Calculated properties

| compound | space group | theory | fundamental gap from vertex-corrected quasiparticle self-consistent GW [eV] | minimum direct band gap from QSGW with vertex corrections [eV] |
|---|---|---|---|---|
| Rb2Al2As2O7 | R-3m | QSGW with the vertex | 7.88 | 7.94 |
| LiBaH3 | Pm-3m | QSGW with the vertex | 4.32 | 4.72 |